compound & system & functional & remark & result \\
\hline
hydrogenated amorphous silicon carbonitride (SiCN:H) with 39% H (modelled as Si36N22C28H54) & reaction Si-C + H2O → Si-OH + H-C of one molecule with one Si-C bond, at one 1.89 Å bond picked as typical, with the attacked Si bonded to 3 N and 1 C, and the leaving C to 2 H and 2 Si at angles of 107°, 110° and 115° to the bond & transition-state theory on r2SCAN+rVV10 & not checked against measurements; the glass is a bond-switching model; no tunnelling or back reaction & log10 of the prefactor in s⁻¹ (including the zero-point term, 25 °C) 13.8; log10 of the rate constant in s⁻¹ (once the molecule is beside the bond, 400 °C) -8.6; log10 of the rate per bond in s⁻¹ (in equilibrium with the gas at 1 bar, 400 °C) -12.1; log10 of the prefactor in s⁻¹ (including the zero-point term, 400 °C) 12.5; log10 of the rate constant in s⁻¹ (once the molecule is beside the bond, 900 °C) 0.0; log10 of the rate per bond in s⁻¹ (in equilibrium with the gas at 1 bar, 900 °C) -4.5 \\
organosilicate glass (SiCOH) with CH3/Si = 1/3 (Si$_{30}$C$_{10}$O$_{55}$H$_{30}$ model) & reaction Si-O + H2 → Si-H + H-O of one molecule with one Si-O bond, scission of a representative 1.61 Å bond, with 4 O around the attacked silicon and 2 Si subtending 142° at the leaving oxygen & transition-state theory on r2SCAN+rVV10 & not checked against measurements; the glass is a bond-switching model; no tunnelling or back reaction & log10 of the prefactor in s⁻¹ (including the zero-point term, 25 °C) 9.0; log10 of the rate constant in s⁻¹ (once the molecule is beside the bond, 400 °C) -11.2; log10 of the rate per bond in s⁻¹ (in equilibrium with the gas at 1 bar, 400 °C) -13.5; log10 of the prefactor in s⁻¹ (including the zero-point term, 400 °C) 9.1; log10 of the rate constant in s⁻¹ (once the molecule is beside the bond, 900 °C) -2.7; log10 of the rate per bond in s⁻¹ (in equilibrium with the gas at 1 bar, 900 °C) -4.9 \\
organosilicate glass (SiCOH) with CH3/Si = 1 (Si$_{22}$C$_{22}$O$_{33}$H$_{66}$ model) & reaction Si-O + H2O → Si-OH + H-O of one molecule with one Si-O bond, a single 1.62 Å bond, picked for its low TS energy, between the attacked Si (bound to 3 O, 1 C) and the leaving O (bound to 2 Si, bond angle 152°) & transition-state theory on r2SCAN+rVV10 & not checked against measurements; the glass is a bond-switching model; no tunnelling or back reaction & log10 of the prefactor in s⁻¹ (including the zero-point term, 900 °C) 12.5 \\
carbon-bridged OSG (SiCOH) with bridging CH$_2$:O = 1:3 (model Si$_{32}$C$_{16}$O$_{48}$H$_{32}$) & reaction Si-C + HCl → Si-Cl + H-C of one molecule with one Si-C bond, at a typical Si–C linkage of 1.85 Å, target Si bonded to 2 O and 2 C, leaving C to 2 H and 2 Si, with Si–C–X angles of 110°, 110° and 111° & transition-state theory on r2SCAN+rVV10 & not checked against measurements; the glass is a bond-switching model; no tunnelling or back reaction & log10 of the prefactor in s⁻¹ (including the zero-point term, 900 °C) 11.4 \\
Si$_{28}$B$_6$P$_4$O$_{75}$ glass (a borophosphosilicate with Si, B and P in the atomic proportions 14:3:2) & reaction P-O + HF → P-F + H-O of one molecule with one P-O bond, at one 1.57 Å bond picked for a low transition state and for a low product, with the attacked P bonded to 4 O, and the leaving O to 1 P and 1 Si at an angle of 151° to the bond & transition-state theory on r2SCAN+rVV10 & not checked against measurements; the glass is a bond-switching model; other bonds change too; the highest of 2 saddles; the H passes by way of another atom; a higher saddle may lie on the way; no tunnelling or back reaction & log10 of the prefactor in s⁻¹ (including the zero-point term, 900 °C) 11.7 \\
Al$_2$SiO$_5$ in the amorphous state & reaction Si-O + HF → Si-F + H-O of one molecule with one Si-O bond, scission of a representative 1.63 Å bond, with 4 O around the attacked silicon and 2 Si subtending 170° at the leaving oxygen & transition-state theory on r2SCAN+rVV10 & not checked against measurements; a learned potential made the glass; other bonds change too; the highest of 2 saddles; includes the molecule's move from another atom, where it may react more easily; rough, as the saddle's unstable mode wasn't resolved; no tunnelling or back reaction & log10 of the prefactor in s⁻¹ (including the zero-point term, 25 °C) 12.1; log10 of the prefactor in s⁻¹ (including the zero-point term, 400 °C) 12.6; log10 of the prefactor in s⁻¹ (including the zero-point term, 900 °C) 12.8 \\
amorphous SiBCN containing 8 atomic percent hydrogen (modeled as Si$_{28}$B$_{24}$N$_{54}$C$_8$H$_{10}$) & reaction B-N + H2O → B-OH + H-N of one molecule with one B-N bond, one site selected for a low TS, d(B–N) = 1.46 Å, neighbors: 2 N + 1 C (attacked B), 1 B + 2 Si (leaving N), angles to the bond at N = 109°, 114° & transition-state theory on r2SCAN+rVV10 & not checked against measurements; the glass is a bond-switching model; the attacked bond doesn't fully break; no tunnelling or back reaction & log10 of the prefactor in s⁻¹ (including the zero-point term, 25 °C) 13.1; log10 of the prefactor in s⁻¹ (including the zero-point term, 400 °C) 12.1; log10 of the prefactor in s⁻¹ (including the zero-point term, 900 °C) 11.8 \\
hydrogenated amorphous SiC with 42 atomic percent hydrogen (simulated as Si$_{40}$C$_{44}$H$_{60}$) & reaction Si-H + HF → Si-F + H2 of one molecule with one Si-H bond, for a single site chosen for its low-energy product, bond length 1.5 Å, the Si under attack bound to 1 H and 3 C and the departing H to 1 Si & transition-state theory on r2SCAN+rVV10 & not checked against measurements; the glass is a bond-switching model; no tunnelling or back reaction & log10 of the prefactor in s⁻¹ (including the zero-point term, 900 °C) 12.5 \\
Ga$_2$O$_3$ in the amorphous state & reaction Ga-O + H2O → Ga-OH + H-O of one molecule with one Ga-O bond, one representative bond, d(Ga–O) = 1.84 Å, forming ∠Ga–O–Ga = 114° and 114°, attacked Ga bound to 4 O, leaving O to 3 Ga & transition-state theory on r2SCAN+rVV10 & not checked against measurements; a learned potential made the glass; other bonds change too; the attacked bond doesn't fully break; no tunnelling or back reaction & log10 of the prefactor in s⁻¹ (including the zero-point term, 25 °C) 14.8; log10 of the prefactor in s⁻¹ (including the zero-point term, 400 °C) 13.9; log10 of the prefactor in s⁻¹ (including the zero-point term, 900 °C) 13.6 \\
SiN:H (Si-rich, amorphous, H content 13 at.%, model Si$_{52}$N$_{56}$H$_{16}$) & reaction Si-N + NH3 → Si-NH2 + H-N of one molecule with one Si-N bond, local geometry of one bond chosen for a low-lying saddle point: length 1.78 Å, target Si attached to 3 N and 1 Si, departing N attached to 3 Si at 103° and 113° relative to the bond & transition-state theory on r2SCAN+rVV10 & not checked against measurements; the glass is a bond-switching model; no tunnelling or back reaction & log10 of the prefactor in s⁻¹ (including the zero-point term, 25 °C) 15.4; log10 of the rate constant in s⁻¹ (once the molecule is beside the bond, 400 °C) 7.0; log10 of the rate per bond in s⁻¹ (in equilibrium with the gas at 1 bar, 400 °C) 5.0; log10 of the prefactor in s⁻¹ (including the zero-point term, 400 °C) 14.1; log10 of the rate constant in s⁻¹ (once the molecule is beside the bond, 900 °C) 9.7; log10 of the rate per bond in s⁻¹ (in equilibrium with the gas at 1 bar, 900 °C) 5.2 \\
Si$_3$N$_4$ in the amorphous state & reaction Si-N + H2 → Si-H + H-N of one molecule with one Si-N bond, one bond selected for low TS and product energies, r = 1.66 Å, CN(attacked Si) = 4 N, CN(leaving N) = 2 Si, angle at the leaving atom 113° & transition-state theory on r2SCAN+rVV10 & not checked against measurements; a learned potential made the glass; the attacked bond doesn't fully break; no tunnelling or back reaction & log10 of the prefactor in s⁻¹ (including the zero-point term, 25 °C) 14.4; log10 of the rate constant in s⁻¹ (once the molecule is beside the bond, 400 °C) 12.5; log10 of the rate per bond in s⁻¹ (in equilibrium with the gas at 1 bar, 400 °C) -7.5; log10 of the prefactor in s⁻¹ (including the zero-point term, 400 °C) 13.7; log10 of the rate constant in s⁻¹ (once the molecule is beside the bond, 900 °C) 12.8; log10 of the rate per bond in s⁻¹ (in equilibrium with the gas at 1 bar, 900 °C) -1.5 \\
organosilicate glass (SiCOH) with two methyl groups to three Si (modelled as Si27C18O45H54) & reaction Si-CH3 + H2O → Si-OH + CH4 of one molecule with one Si-CH3 bond, at one 1.84 Å bond picked for a low product, with the attacked Si bonded to 3 O and 1 C, and the leaving C to 3 H and 1 Si at angles of 107°, 112° and 113° to the bond & transition-state theory on r2SCAN+rVV10 & not checked against measurements; the glass is a bond-switching model; no tunnelling or back reaction & log10 of the prefactor in s⁻¹ (including the zero-point term, 25 °C) 13.9; log10 of the rate constant in s⁻¹ (once the molecule is beside the bond, 400 °C) -3.2; log10 of the rate per bond in s⁻¹ (in equilibrium with the gas at 1 bar, 400 °C) -8.8; log10 of the prefactor in s⁻¹ (including the zero-point term, 400 °C) 12.7; log10 of the rate constant in s⁻¹ (once the molecule is beside the bond, 900 °C) 3.2; log10 of the rate per bond in s⁻¹ (in equilibrium with the gas at 1 bar, 900 °C) -2.7 \\
amorphous SiO$_2$ containing one OH for every six silicon atoms (simulated as Si$_{36}$O$_{75}$H$_6$) & reaction Si-OH + H2 → Si-H + H2O of one molecule with one Si-OH bond, local geometry of one 1.62 Å bond selected for an energetically low transition state: target Si linked to 4 O, outgoing O to 1 H and 1 Si at 118° relative to the reacting bond & transition-state theory on r2SCAN+rVV10 & not checked against measurements; the glass is a bond-switching model; no tunnelling or back reaction & log10 of the prefactor in s⁻¹ (including the zero-point term, 25 °C) 11.8; log10 of the rate constant in s⁻¹ (once the molecule is beside the bond, 400 °C) -4.6; log10 of the rate per bond in s⁻¹ (in equilibrium with the gas at 1 bar, 400 °C) -10.6; log10 of the prefactor in s⁻¹ (including the zero-point term, 400 °C) 11.5; log10 of the rate constant in s⁻¹ (once the molecule is beside the bond, 900 °C) 2.0; log10 of the rate per bond in s⁻¹ (in equilibrium with the gas at 1 bar, 900 °C) -3.5 \\
BSG (Si$_{30}$B$_8$O$_{72}$, B:Si = 4:15) & reaction Si-O + H2O → Si-OH + H-O of one molecule with one Si-O bond, scission of a representative 1.63 Å bond, with 4 O around the attacked silicon and 2 Si subtending 124° at the leaving oxygen & transition-state theory on r2SCAN+rVV10 & not checked against measurements; the glass is a bond-switching model; a higher saddle may lie on the way; no tunnelling or back reaction & log10 of the prefactor in s⁻¹ (including the zero-point term, 900 °C) 11.6 \\
Zr$_2$Al$_2$O$_7$ in the amorphous state & reaction Al-O + H2O → Al-OH + H-O of one molecule with one Al-O bond, for one 1.81 Å Al–O bond chosen for a low-energy transition state, attacked Al bonded to 5 O, leaving O bonded to 1 Al and 2 Zr at 101° and 125° to that bond & transition-state theory on r2SCAN+rVV10 & not checked against measurements; a learned potential made the glass; other bonds change too; the attacked bond doesn't fully break; no tunnelling or back reaction & log10 of the prefactor in s⁻¹ (including the zero-point term, 25 °C) 14.9; log10 of the prefactor in s⁻¹ (including the zero-point term, 400 °C) 14.0; log10 of the prefactor in s⁻¹ (including the zero-point term, 900 °C) 13.7 \\
a-Si:H with 10 at.% H (H$_{12}$Si$_{108}$ model) & reaction Si-Si + H2O → Si-OH + H-Si of one molecule with one Si-Si bond, at one representative 2.35 Å bond, attacked Si coordinated to 4 Si, leaving Si coordinated to 4 Si at 98°, 100° and 102° to that bond & transition-state theory on r2SCAN+rVV10 & not checked against measurements; a learned potential made the glass; other bonds change too; the highest of 3 saddles; no tunnelling or back reaction & log10 of the prefactor in s⁻¹ (including the zero-point term, 25 °C) 15.3; log10 of the rate constant in s⁻¹ (once the molecule is beside the bond, 400 °C) 7.0; log10 of the prefactor in s⁻¹ (including the zero-point term, 400 °C) 13.8; log10 of the rate constant in s⁻¹ (once the molecule is beside the bond, 900 °C) 9.5; log10 of the prefactor in s⁻¹ (including the zero-point term, 900 °C) 13.4 \\
GeSe$_2$ in the amorphous state & reaction Se-Se + HF → Se-F + H-Se of one molecule with one Se-Se bond, at one 2.36 Å bond picked as typical, with the attacked Se bonded to 1 Se and 1 Ge, and the leaving Se to 1 Ge and 1 Se at an angle of 98° to the bond & transition-state theory on r2SCAN+rVV10 & not checked against measurements; a learned potential made the glass; the attacked bond doesn't fully break; a higher saddle may lie on the way; no tunnelling or back reaction & log10 of the prefactor in s⁻¹ (including the zero-point term, 25 °C) 13.2; log10 of the rate constant in s⁻¹ (once the molecule is beside the bond, 400 °C) -4.9; log10 of the rate per bond in s⁻¹ (in equilibrium with the gas at 1 bar, 400 °C) -8.5; log10 of the prefactor in s⁻¹ (including the zero-point term, 400 °C) 12.4; log10 of the rate constant in s⁻¹ (once the molecule is beside the bond, 900 °C) 2.2; log10 of the rate per bond in s⁻¹ (in equilibrium with the gas at 1 bar, 900 °C) -2.3 \\
MgSiO$_3$ in the amorphous state & reaction Mg-O + H2O → Mg-OH + H-O of one molecule with one Mg-O bond, for one 1.91 Å bond chosen for a low-energy transition state, attacked Mg bonded to 5 O, leaving O bonded to 1 Si and 2 Mg at 88° and 170° to that bond & transition-state theory on r2SCAN+rVV10 & not checked against measurements; a learned potential made the glass; other bonds change too; includes the molecule's move from another atom, where it may react more easily; the attacked bond doesn't fully break; no tunnelling or back reaction & log10 of the prefactor in s⁻¹ (including the zero-point term, 25 °C) 13.5; log10 of the prefactor in s⁻¹ (including the zero-point term, 400 °C) 13.3; log10 of the prefactor in s⁻¹ (including the zero-point term, 900 °C) 13.3 \\
SiO$_2$ in the amorphous state & reaction Si-O + H2 → Si-H + H-O of one molecule with one Si-O bond, scission of a representative 1.62 Å bond, with 4 O around the attacked silicon and 2 Si subtending 139° at the leaving oxygen & transition-state theory on r2SCAN+rVV10 & not checked against measurements; a learned potential made the glass; the highest of 2 saddles; no tunnelling or back reaction & log10 of the prefactor in s⁻¹ (including the zero-point term, 900 °C) 11.0 \\
amorphous GeO2 & reaction Ge-O + HF → Ge-F + H-O of one molecule with one Ge-O bond, at one 1.76 Å bond picked as typical, with the attacked Ge bonded to O at 1.74, O at 1.76, O at 1.76 and O at 1.77 Å, and the leaving O to 2 Ge at an angle of 126° to the bond & transition-state theory on r2SCAN+rVV10 & not checked against measurements; a learned potential made the glass; the attacked bond doesn't fully break; no tunnelling or back reaction & log10 of the prefactor in s⁻¹ (including the zero-point term, 900 °C) 12.4 \\
amorphous Si2N2O & reaction Si-O + H2O → Si-OH + H-O of one molecule with one Si-O bond, at one 1.64 Å bond picked as typical, with the attacked Si bonded to 1 O and 3 N, and the leaving O to 2 Si at an angle of 128° to the bond & transition-state theory on r2SCAN+rVV10 & not checked against measurements; a learned potential made the glass; the attacked bond doesn't fully break; no tunnelling or back reaction & log10 of the prefactor in s⁻¹ (including the zero-point term, 900 °C) 11.8 \\
ZrSiO$_4$ in the amorphous state & reaction Si-O + H2O → Si-OH + H-O of one molecule with one Si-O bond, one representative site: d(Si–O) = 1.64 Å, attacked Si neighbors 4 O, leaving O neighbors 1 Si + 2 Zr, ∠Si–O–X = 113°, 132° from this bond & transition-state theory on r2SCAN+rVV10 & not checked against measurements; a learned potential made the glass; other bonds change too; the highest of 3 saddles; the H passes by way of another atom; includes the molecule's move from another atom, where it may react more easily; a higher saddle may lie on the way; no tunnelling or back reaction & log10 of the prefactor in s⁻¹ (including the zero-point term, 25 °C) 14.1; log10 of the prefactor in s⁻¹ (including the zero-point term, 400 °C) 13.4; log10 of the prefactor in s⁻¹ (including the zero-point term, 900 °C) 13.2 \\
Si$_{40}$O$_{70}$ model of amorphous SiOₓ with x = 1.75 & reaction Si-O + HF → Si-F + H-O of one molecule with one Si-O bond, at one Si–O bond (1.65 Å) chosen for its low-lying transition state, where the attacked Si has 3 O and 1 Si neighbors and the leaving O has 2 Si neighbors and a bond angle of 135° & transition-state theory on r2SCAN+rVV10 & not checked against measurements; the glass is a bond-switching model; no tunnelling or back reaction & log10 of the prefactor in s⁻¹ (including the zero-point term, 25 °C) 13.7; log10 of the rate constant in s⁻¹ (once the molecule is beside the bond, 400 °C) 7.7; log10 of the rate per bond in s⁻¹ (in equilibrium with the gas at 1 bar, 400 °C) 4.4; log10 of the prefactor in s⁻¹ (including the zero-point term, 400 °C) 12.9; log10 of the rate constant in s⁻¹ (once the molecule is beside the bond, 900 °C) 9.7; log10 of the rate per bond in s⁻¹ (in equilibrium with the gas at 1 bar, 900 °C) 5.0 \\
hydrogenated amorphous silicon carbonitride (a-SiCN:H, 21 at.% H, Si$_{46}$N$_{32}$C$_{26}$H$_{28}$ cell) & reaction Si-C + NH3 → Si-NH2 + H-C of one molecule with one Si-C bond, site selected for a low-lying product state, Si–C distance 1.91 Å, first shell of 2 N and 2 C for the attacked Si, 1 H and 3 Si for the leaving C, Si–C–neighbor angles 84°, 114°, 122° & transition-state theory on r2SCAN+rVV10 & not checked against measurements; the glass is a bond-switching model; no tunnelling or back reaction & log10 of the prefactor in s⁻¹ (including the zero-point term, 25 °C) 14.0; log10 of the prefactor in s⁻¹ (including the zero-point term, 400 °C) 13.3; log10 of the prefactor in s⁻¹ (including the zero-point term, 900 °C) 13.2 \\
non-crystalline silicon oxycarbide containing 9 atom % C but no H (simulation cell Si$_{42}$C$_{10}$O$_{64}$) & reaction Si-O + HF → Si-F + H-O of one molecule with one Si-O bond, scission of a representative 1.63 Å bond, with 4 O around the attacked silicon and 2 Si subtending 134° at the leaving oxygen & transition-state theory on r2SCAN+rVV10 & not checked against measurements; the glass is a bond-switching model; the attacked bond doesn't fully break; no tunnelling or back reaction & log10 of the prefactor in s⁻¹ (including the zero-point term, 900 °C) 12.8 \\
Si$_4$O$_5$N$_2$ in the amorphous state & reaction Si-O + NH3 → Si-NH2 + H-O of one molecule with one Si-O bond, one bond chosen as representative, 1.61 Å long, coordination 3 O + 1 N at the attacked Si and 2 Si at the leaving O, angle at that O 131° & transition-state theory on r2SCAN+rVV10 & not checked against measurements; a learned potential made the glass; the attacked bond doesn't fully break; no tunnelling or back reaction & log10 of the prefactor in s⁻¹ (including the zero-point term, 900 °C) 13.9 \\
amorphous silicon nitride with 20 at.% incorporated H (SiN:H, simulated as Si$_{44}$N$_{62}$H$_{26}$) & reaction Si-H + HF → Si-F + H2 of one molecule with one Si-H bond, one site selected as typical, initial bond length 1.49 Å, attacked Si linked to 1 H and 3 N, leaving-group H to 1 Si & transition-state theory on r2SCAN+rVV10 & not checked against measurements; the glass is a bond-switching model; no tunnelling or back reaction & log10 of the prefactor in s⁻¹ (including the zero-point term, 900 °C) 13.1 \\
TiO$_2$ in the amorphous state & reaction Ti-O + NH3 → Ti-NH2 + H-O of one molecule with one Ti-O bond, one bond selected for low E$_{product}$, r = 1.79 Å, θ(Ti–O–Ti) = 138°, nearest neighbors of attacked Ti: 5 O, of leaving O: 2 Ti & transition-state theory on r2SCAN+rVV10 & not checked against measurements; a learned potential made the glass; other bonds change too; the attacked bond doesn't fully break; no tunnelling or back reaction & log10 of the prefactor in s⁻¹ (including the zero-point term, 25 °C) 15.5; log10 of the prefactor in s⁻¹ (including the zero-point term, 400 °C) 14.0; log10 of the prefactor in s⁻¹ (including the zero-point term, 900 °C) 13.6 \\
Hf$_2$Si$_2$O$_5$N$_2$ in the amorphous state & reaction Hf-O + HF → Hf-F + H-O of one molecule with one Hf-O bond, at one 1.89 Å bond picked as typical, with the attacked Hf bonded to 3 O and 2 N, and the leaving O to 1 Si and 1 Hf at an angle of 157° to the bond & transition-state theory on r2SCAN+rVV10 & not checked against measurements; a learned potential made the glass; the attacked bond doesn't fully break; no tunnelling or back reaction & log10 of the prefactor in s⁻¹ (including the zero-point term, 25 °C) 12.2; log10 of the prefactor in s⁻¹ (including the zero-point term, 400 °C) 12.4; log10 of the prefactor in s⁻¹ (including the zero-point term, 900 °C) 12.4 \\
As$_2$Se$_3$ in the amorphous state & reaction As-Se + H2O → As-OH + H-Se of one molecule with one As-Se bond, at one 2.4 Å bond picked as typical, with the attacked As bonded to 3 Se, and the leaving Se to 1 Se and 1 As at an angle of 97° to the bond & transition-state theory on r2SCAN+rVV10 & not checked against measurements; a learned potential made the glass; no tunnelling or back reaction & log10 of the prefactor in s⁻¹ (including the zero-point term, 900 °C) 12.3 \\